DFT results

r2SCAN, Reuss's bound at 300 K predicts that ZrTi4C5 in R-3m has a Reuss bulk modulus at 300 K by r2SCAN of 243.7 GPa.
r2SCAN gives orthorhombic BeSiN2 in Pna21 (temperature: 300) a lattice thermal conductivity along c at 300 K by the Boltzmann equation in r2SCAN of 147.90 W/(m K).
r2SCAN predicts that Ta$_3$Be$_2$GaC in No. 216 has a bulk modulus of 201 GPa.
DD-RSH-CAM with spin-orbit coupling gives SiSe in No. 36 a computed band gap of 1.1 eV.